{"formula": "amorphous SiO2 surface with an OH density of 4.1 nm⁻²", "case": "reaction O-H* + MoCp2H2 → O-MoH(C5H5)2* + H2 (MoCp2H2 = bis(cyclopentadienyl)dihydridomolybdenum) at a full inhibitor layer of (dimethylamino)trimethylsilane (bound by SiMe3(NMe2) + H* → SiC3H9* + C2H7N; 2.8 per nm²), 1.45 nm² cell", "xc": "ωB97M-V//r²SCAN+rVV10", "remark": "not checked against measurements; one patch of a glass that a learned potential made; the slab has a lower form", "reaction energy with the products still adsorbed, referenced to the separated reactants [eV]": 1.46, "energy of the separated products relative to the separated reactants [eV]": 1.32}
{"formula": "bulk solid Nb2Cl10", "case": "molecular crystal, space group C2/m, 3 formula units per primitive cell", "xc": "rev-vdW-DF2", "d_avg(Nb–Cl) [angstrom]": 2.385, "minimum intermolecular Cl–Cl distance [angstrom]": 3.55, "shortest intermolecular Nb···Cl distance [angstrom]": 4.27}
{"formula": "wurtzite AlN", "case": "Mo_i defect, neutral", "xc": "HSE06", "remark": "from a small supercell, whose images affect the defect strongly", "on-site spring constant k_min of molybdenum in the most compliant direction [eV/Å²]": 29.4, "intermediate principal value of the onsite force-constant tensor Φ_ii of the molybdenum atom [eV/Å²]": 51.8, "on-site spring constant k_max of molybdenum in the direction of greatest stiffness [eV/Å²]": 51.8}
{"formula": "low-density amorphous InGaZnO4 (5.24 g/cm³)", "case": "Ga atom (neighbours O at 1.80, 1.84, 1.86 and 1.88 Å; nearest metal Zn at 3.15 Å; 2.41 Å from the defect) at interstitial H (charge +1; as a hydroxyl; nearest metals Ga at 2.4 Å, In at 2.6 Å, Zn at 3.2 Å, Zn at 3.4 Å and Ga at 3.8 Å)", "xc": "r²SCAN ΔSCF", "remark": "not checked against measurements; a learned potential made the glass; the structure isn't a minimum in HSE06; without the cell's charged background, about 0.2 eV higher per unit of positive charge", "XPS chemical shift ΔE_b of the Ga 2p level relative to its mean in the defect-free film [eV]": 0.35}
{"formula": "3R-Ta2CS2", "sg": "R-3m", "case": "r2SCAN structure", "xc": "r²SCAN + Boltzmann transport with a constant mean free path", "remark": "this method missed its lab check; without dispersion, so weakly bound layers or chains may lie too far apart; the bands' parts of the mean Hall coefficient nearly cancel, so unequal scattering could change even its sign; so anisotropic that a polycrystal's value can lie far from the mean; numerically unsure, as it hardly conducts in one direction", "ordinary Hall coefficient R_0 at 295 K in a weak field parallel to a (negative for electron-like carriers) [×10⁻¹⁰ m³/C]": 3.89, "ordinary Hall coefficient R_0 in the low-field limit (T = 295 K, H ∥ c, negative for electrons) [×10⁻¹⁰ m³/C]": -4.67, "orientationally averaged weak-field ordinary Hall coefficient at 295 K [×10⁻¹⁰ m³/C]": 1.04}
{"formula": "Co segregated at the Σ5 (310)[001] symmetric tilt grain boundary in fcc Cu", "case": "one solute atom per 0.81 nm²", "xc": "PBEsol", "remark": "the same calculation in r2SCAN missed its lab check", "minimum segregation energy over all sites, relative to a substitutional site in bulk Cu (negative if bound) [eV]": 0.17}
{"formula": "HfO2:Sr (Pca2₁, 6.25% cation-site substitution, 3.12% of O sites vacant for charge balance)", "case": "(111) film at 0% biaxial strain, one quasi-random Hf30Sr2O62 cell, single domain, axis 1 the long one and 3 along the polarization as counted from fluorite", "xc": "r²SCAN+rVV10", "remark": "not checked against measurements", "e33 [C m⁻²]": -1.39, "e31 [C m⁻²]": -1.33, "e32 [C m⁻²]": -1.65, "e15 [C m⁻²]": -0.28, "e24 [C m⁻²]": 0.47}
{"formula": "2H-WS2:Ta (P63/mmc, [Ta] = 3.7×10²⁰ cm⁻³, 2% of W sites)", "case": "bulk layered crystal, periodic array of neutral dopants, at the undoped r2SCAN+rVV10 lattice, no spin-orbit coupling", "xc": "TASK on r²SCAN+rVV10 geometries", "remark": "not checked against measurements", "VBM shift upon doping, with host-core alignment [eV]": 0.053, "spectral weight retained by the valence band edge [%]": 97, "tantalum character of the valence band edge [%]": 2.1, "shift of the conduction band minimum on doping, referenced to the host atomic cores [eV]": 0.018, "conduction-band-edge spectral weight after doping [%]": 98, "proportion of the CBM wavefunction residing on Ta [%]": 0.3}
{"formula": "an isolated pair of neutral Mg and Xe atoms", "case": "lowest electronic state found, head-on collision, by centre-of-mass energy", "xc": "scalar-relativistic PBE0", "remark": "not checked against measurements", "r_min(E = 1 eV) [angstrom]": 2.632, "r_min(E = 3 eV) [angstrom]": 2.200, "r_min(E = 10 eV) [angstrom]": 1.782, "r_min(E = 30 eV) [angstrom]": 1.426, "r_min(E = 100 eV) [angstrom]": 1.052, "r_min(E = 300 eV) [angstrom]": 0.788}
{"formula": "gas-phase negative ion formation via e⁻ + SiHCl2Br → SiHCl2⁻ + Br", "xc": "r²SCAN-D4//ωB97X-D3(BJ)", "remark": "not checked against measurements", "thermochemical onset at 0 K [eV]": 1.75}
{"formula": "clean tungsten (110) surface", "case": "phenylphosphonic acid adsorbed, 1.13 nm² cell", "xc": "transition-state theory on r²SCAN+rVV10", "activation energy for molecular desorption from the Arrhenius equation at 250 °C [eV]": 4.53, "log₁₀ of the Arrhenius prefactor for desorption of the intact molecule, in s⁻¹, at 250 °C": 20.4, "log10(k_des/s⁻¹) for molecular desorption at 150 °C": -33.6, "log10(k_des/s⁻¹) for molecular desorption at 250 °C": -23.3, "log10(k_des/s⁻¹) for molecular desorption at 350 °C": -16.3, "log10(k_des/s⁻¹) for molecular desorption at 450 °C": -11.3}
{"formula": "bare TiN(100)", "case": "RuO4 adsorbed on a full inhibitor layer of 1,3-dimethylimidazol-2-ylidene (bound by IMe → C5H7N2* + ½ H2; 3.4 per nm²), less one molecule per cell,, 1.78 nm² cell, gas at 10 Pa", "xc": "transition-state theory on r²SCAN+rVV10", "remark": "not checked against measurements; its electronic state is in doubt; with estimated vibrations", "log₁₀ of the equilibrium fractional surface coverage of the undissociated molecule at 250 °C, reactions excluded": 0.0}
{"formula": "Heusler LuCu2In", "xc": "LAK", "remark": "not checked against measurements", "total Fermi surface area, summed over both spins [Å⁻²]": 21.5, "average carrier speed at the Fermi level [×10⁵ m/s]": 7.80, "density of states at the Fermi level [states/(eV atom)]": 0.329}
{"formula": "solid Ga(tBu-dad)I2", "case": "molecular crystal, space group P21, 2 formula units per primitive cell", "xc": "rev-vdW-DF2", "d_avg(Ga–I) [angstrom]": 2.556, "d_avg(Ga–N) [angstrom]": 1.947, "shortest intermolecular I···H distance [angstrom]": 3.14, "minimum intermolecular H–H distance [angstrom]": 2.34, "minimum intermolecular C–C distance [angstrom]": 3.61}
{"formula": "an As dangling bond (backed by one Al, one Ga and one In) near the interface of Al2O3 on As-terminated In0.5Ga0.5As(001)", "case": "1.0 Å into the In0.5Ga0.5As from interface 2, the lower As-terminated (001) face of In0.5Ga0.5As against Al2O3, total charge +1, reaction: As-H + H in a bond of the channel → bare As + H2", "xc": "HSE06 + transition-state theory with a kT/h prefactor", "remark": "one path at one site in one model; the bonds that change differ from those named; more than one step, with one saddle converged; a lower spin state wasn't relaxed; not checked against measurements", "log10 of the zero-point-energy-corrected forward reaction frequency in Hz (s⁻¹) at 125 °C": -14.6, "log10 of the zero-point-energy-corrected forward reaction frequency in Hz (s⁻¹) at 400 °C": -3.1, "log10(k_reverse [s⁻¹]) at 125 °C, incl. ZPE": 1.8, "log10(k_reverse [s⁻¹]) at 400 °C, incl. ZPE": 6.6}
{"formula": "Si self-diffusion along the Σ9 (221)[1-10] symmetric tilt grain boundary in diamond-cubic Si", "case": "charge 0", "xc": "DD-PBE0", "remark": "not checked against measurements; a lower path may exist", "Si self-interstitial migration energy along [1-10] [eV]": 0.48, "Si self-interstitial migration energy along [11-4] [eV]": 1.25}
{"formula": "O dangling bond (backed by one Si) near the interface of SiO2 on Si0.75Ge0.25(001) strained to Si", "case": "5.3 Å into the amorphous SiO2 from interface 1, total charge 0, reaction: O-H + H′2 → O-H′ + HH′", "xc": "HSE06 + transition-state theory with a kT/h prefactor", "remark": "one path at one site in one model; the products have a lower arrangement; this method missed its lab check", "log10(k_reverse [s⁻¹]) at 125 °C, incl. ZPE": -23.2, "log10(k_reverse [s⁻¹]) at 400 °C, incl. ZPE": -8.2}
{"formula": "monoclinic Ga2O3", "case": "As_O defect, threefold (two tetrahedral Ga neighbors) O site, charge +1, no free-carrier scattering, 1e20 defects/cm³", "xc": "HSE06 (partly with r²SCAN force constants) + T-matrix and Boltzmann transport", "remark": "the same calculation in r2SCAN missed its lab check on dopants that give free carriers; the defect's scattering is probably a little low; the longest shear waves are probably too slow", "average rate of phonon scattering by defects at 1 THz from bond-stiffness changes alone [ns⁻¹]": 0.46}
{"formula": "amorphous In-Ga-Zn-O (In:Ga:Zn = 10:1:1)", "case": "In atom (bonded to 6 O at 2.07 to 2.63 Å), defect-free, quenched sample 3", "xc": "r²SCAN with semicore states", "remark": "such values missed their lab check, which had only other elements; a learned potential made the glass; the sign means little, as η is near 1", "QCC C_Q for In-115 [MHz]": 284}
{"formula": "aqueous-phase complex formation equilibrium [In(H2O)6]³⁺ + H2PO2⁻ ⇄ [In(H2PO2)(H2O)5]²⁺ + H2O", "case": "ligand, in any protonation state: hypophosphite", "xc": "ωB97M-V/SMD//B3LYP-D4 with 12 explicit outer waters plus a DLPNO-CCSD(T) correction found without them", "remark": "the same calculation in ωB97M-V/SMD missed its lab check; the method's mean absolute error on like measurements is 2.3 log units", "binding constant expressed as log10 K at 25 °C": 5.2}
{"formula": "bulk SiGe (F-43m) in which 1.56% of the silicon sites are occupied by bismuth (impurity density 3.7×10²⁰ cm⁻³)", "case": "ordered alloy, periodic array of neutral dopants, at the undoped r2SCAN lattice, no spin-orbit coupling", "xc": "r²SCAN", "remark": "not checked against measurements", "M_rms·V_cell for dopant scattering of electrons (q = 0.57 Å⁻¹, states 0.04 eV from E_c) [eV Å³]": 54}
{"formula": "Bi adatom on a free-standing 1H-MoS2 monolayer with two neighbouring V_S2 column vacancies, top and bottom S missing in each", "xc": "RPBE on r²SCAN+rVV10 geometries", "remark": "not checked against measurements", "through-sheet diffusion barrier from where the atom lands [eV]": 4.05}
{"formula": "gaseous AlF2", "case": "name: aluminium difluoride", "xc": "binary-encounter-Bethe (BEB) theory on Hartree-Fock orbitals with an ωB97M-V threshold", "remark": "not checked against measurements", "total electron-impact ionization cross section at 70 eV [Å²]": 4.22, "total electron-impact ionization cross section at 100 eV [Å²]": 4.35, "total electron-impact ionization cross section at 200 eV [Å²]": 3.80, "total electron-impact ionization cross section at 500 eV [Å²]": 2.44, "total electron-impact ionization cross section at 1000 eV [Å²]": 1.53}
{"formula": "the reactant complex of the gas-phase reaction MoO2Br2 + Si(OH)2(OSiH3)2 → MoO2(OSi(OH)(OSiH3)2)Br + HBr", "case": "singlet; second reactant: a molecular model of a geminal silanol; surface modeled: silica", "xc": "r²SCAN-D4//ωB97X-D3(BJ)", "remark": "not checked against measurements", "enthalpy change from the free reactants at 298 K [kJ mol⁻¹]": -40.0}
{"formula": "beta-Si3N4", "sg": "P63/m", "case": "P on Si's site next to a vacancy of N, charge -1, spin 1/2, on the N site with 3 Si at a mean 1.74 Å, about C1 symmetry, nucleus: P with 3 N at 1.74 to 1.78 Å, part of the defect and with the most spin", "xc": "DD-PBE0 on HSE06 geometries", "remark": "this charge is never the stable one", "spin density integrated over the atom's Voronoi cell [electrons]": 0.223}
{"formula": "elementary step cyclo[CH2CH2CH2CH2CH]* → cyclo[CH2CH2CH2CHCH]* + H* on the Co/Si-terminated CoSi(100) surface", "xc": "r²SCAN+rVV10//rev-vdW-DF2", "remark": "the same calculation in rev-vdW-DF2 missed its lab check; the slab's lower magnetic state isn't used", "E_a from the adsorbed reactant [eV]": 0.59}
{"formula": "molybdenite (MoS2)", "sg": "P6_3/mmc", "case": "Cl_S-C_S associate, 2H polytype, at the measured lattice, charge -1, C3v symmetry", "xc": "PBEsol", "average C–Mo bond length over 3 bonds to the defect C [angstrom]": 1.996}
{"formula": "MoF4 + CH3F abstraction channel of the gas-phase MoF5 + CH3 reaction", "xc": "r²SCAN-D4//ωB97X-D3(BJ)", "remark": "the same calculation in ωB97M-V missed its lab check on activation energies", "activation enthalpy at 298 K relative to the separated reactants on the triplet surface [kJ mol⁻¹]": 10.1}
{"formula": "HBr adsorbed on Si-terminated C49-TiSi2(021) (axes a < c < b)", "xc": "detailed balance with unit sticking on optB88-vdW//rev-vdW-DF2", "remark": "the same calculation in rev-vdW-DF2 missed its lab check on binding energies; some starts fell apart, so it may be short-lived", "desorption rate constant at 200 °C, log10(k/s⁻¹)": 11.6, "desorption rate constant at 300 °C, log10(k/s⁻¹)": 12.0, "desorption rate constant at 400 °C, log10(k/s⁻¹)": 12.3}
{"formula": "gas-phase dissociative electron attachment e⁻ + SnMeF → SnMe + F⁻", "xc": "PBE0-D3(BJ)//ωB97X-D3(BJ)", "remark": "not checked against measurements", "thermochemical onset at 0 K [eV]": 1.74}
{"formula": "gaseous Ru(dmamp)2", "case": "dmamp: 1-dimethylamino-2-methyl-2-propoxo", "xc": "ωB97M(2)//PBE0-D3(BJ)", "ΔE(BS singlet − triplet) [kJ mol⁻¹]": 0.1}
{"formula": "α-Al2O3(0001) slab with a fluorinated surface holding 15.3 F per nm²", "case": "reaction AlBr* + F* + SiBr4(g) → AlBr2* + SiFBr3(g) at a top Al atom (originally bonded to 3 O and 3 F), 1.37 nm² cell", "xc": "rev-vdW-DF2//r²SCAN+rVV10", "remark": "not checked against measurements; a state may be metastable", "ligand uptake energy (negative = exothermic) [eV]": 1.25}